DFT results

[AM05] Cu2FCl in P4/mmm, tetragonal, at 8 GPa (remark: doubtful): density of electronic states g(E) within roughly 0.2 eV on either side of the Fermi level = 0.031 states/eV per atom
[SCAN] NiCo2Si6 in Immm, orthorhombic, at 8 GPa: density of electronic states g(E) within roughly 0.2 eV on either side of the Fermi level = 0.192 states/eV per atom
[PBEsol] MnZrCaSrO6 in Pmmm, orthorhombic (remark: doubtful): density of electronic states g(E) within roughly 0.2 eV on either side of the Fermi level = 0.056 states/eV per atom, spin polarization near E_F = 99.81 %
[PBEsol] AgIn2Au3 in C2/m, monoclinic: density of electronic states g(E) within roughly 0.2 eV on either side of the Fermi level = 0.261 states/eV per atom
[r²SCAN] ordered Ta0.2Nb0.8C in P-6m2, hexagonal: density of electronic states g(E) within roughly 0.2 eV on either side of the Fermi level = 0.772 states/eV per atom
[PBE] Cu3Co3Fe2 in P4mm, tetragonal, biaxial ε_∥ = +1.2%, (001) plane: density of electronic states g(E) within roughly 0.2 eV on either side of the Fermi level = 0.816 states/eV per atom, spin polarization near E_F = -59.85 %, largest atomic spin magnetic moment = 2.731 Bohr magnetons, strain-induced change in total energy = 1.127 meV atom⁻¹, avg. in-plane stress (+ = tension) = 1.478 GPa
[LDA] bcc elemental rubidium: density of electronic states g(E) within roughly 0.2 eV on either side of the Fermi level = 0.899 states/eV per atom, Fermi velocity averaged over the Fermi surface = 7.005 10⁵ m/s
[SCAN] Ti2HfN3 in P-3m1, trigonal: density of electronic states g(E) within roughly 0.2 eV on either side of the Fermi level = 0.346 states/eV per atom